CuCd₂GaS₄ (I-42m) (-1% axial strain in the [001] direction) was studied in PBEsol0, where its calculated bandgap equals 2.49 eV.